Simulation summary

- plutonium trichloride in P6₃/m, no. 176, +3% (0001) biaxial strain: DFT-r2SCAN (remark: doubtful) calculated band-gap energy 0.00 eV
- Zr2Mo2C3Si in Imm2: DFT-r2SCAN calculated band-gap energy 0.00 eV